DFT results

Ga on Zr's site next to a vacancy of O in monoclinic ZrO2 (space group P21/c) (charge +2, spin 1/2, on the O site with 3 Zr at a mean 2.09 Å, about C1 symmetry, nucleus: Zr with 7 O at 2.03 to 2.68 Å, 2.68 Å from the atom with the most spin) was studied in r²SCAN on HSE06 geometries (remark: the isotropic part is numerically unsure by about 3 MHz; the isotropic part lacks core polarization; in a test radical the isotropic part was over 25% off the all-electron value), where its isotropic ⁹¹Zr hyperfine coupling a equals 2.98 MHz.
Within r²SCAN on HSE06 geometries, La_Zr–W_Hf in ordered Hf0.5Zr0.5O2 (space group Pc, no. 7) (polar orthorhombic phase, Hf and Zr in alternate (001) planes, charge -1, spin 1, about C1 symmetry, nucleus: Zr with 7 O at 2.04 to 2.25 Å, 3.43 Å from the atom with the most spin) (remark: hardly checked against measurements for such a metal; the isotropic part is numerically unsure by about 3 MHz; the isotropic part lacks core polarization; in a test radical the isotropic part was over 25% off the all-electron value) is found to have an isotropic ⁹¹Zr hyperfine coupling a of -5.35 MHz.
Si_Y–Zr_Y in cubic yttrium(III) oxide (charge +1, spin 1/2, on the Y site with 6 O at a mean 2.28 Å and the Y site with 6 O at a mean 2.28 Å, about C1 symmetry, nucleus: Zr with 6 O at 2.05 to 2.76 Å, part of the defect and with the most spin) was studied in r²SCAN on HSE06 geometries (remark: hardly checked against measurements for such a metal; this charge is never the stable one; much of the isotropic part may be the PAW potential's error; the isotropic part is numerically unsure by about 3 MHz; the orbital term is left out, and may be large; the isotropic part lacks core polarization; in a test radical the isotropic part was over 25% off the all-electron value), where its isotropic ⁹¹Zr hyperfine coupling a equals -127 MHz.
Ba_Hf–Zr_Hf in baddeleyite-type hafnium dioxide (charge -1, spin 1/2, about C1 symmetry, nucleus: Zr with 7 O at 1.93 to 2.28 Å, part of the defect, 4.68 Å from the atom with the most spin) was studied in r²SCAN on HSE06 geometries (remark: this charge is never the stable one; the isotropic part is numerically unsure by about 3 MHz; the isotropic part lacks core polarization; in a test radical the isotropic part was over 25% off the all-electron value), where its isotropic ⁹¹Zr hyperfine coupling a equals 0.16 MHz.
Ca on Al's site next to Zr on Al's site in wurtzite AlN (space group P63mc) (charge -1, spin 1/2, about Cs symmetry, nucleus: Zr with 5 N at 2.07 to 2.73 Å, part of the defect and with the most spin) was studied in r²SCAN on HSE06 geometries (remark: hardly checked against measurements for such a metal; much of the isotropic part may be the PAW potential's error; the isotropic part is numerically unsure by about 3 MHz; the orbital term is left out, and may be large; the isotropic part lacks core polarization; in a test radical the isotropic part was over 25% off the all-electron value), where its isotropic ⁹¹Zr hyperfine coupling a equals 14.3 MHz.